Calculated properties

PdZrWSe6, As substituting for Se (site 4 of 6) in a sheet, 1 in 18 | GGA-PBEsol | substitution energy: 0.7 eV
bct Sn (space group I4/mmm, tetragonal), (101) surface, 10.3-Å-thick slab | GGA-PBEsol (remark: doubtful) | density of states within about 0.2 eV of the Fermi level: 0.659 states/eV per atom
Mn2Fe5Co (space group R3m, rhombohedral), (11-20) surface, 6.0-Å-thick slab | GGA-PBEsol (remark: doubtful) | mean distance to the nearest neighbour: 2.363 Å | distance between the film's outermost nuclei: 5.078 Å | shortest distance between two atoms: 2.331 Å
Ge5Si3 (space group Pm), neutral Si-on-Ge antisite (site 5 of 5), 32-atom cell, Ge-rich | MACE-MPA-0 (machine-learned potential) | defect formation energy: -0.1 eV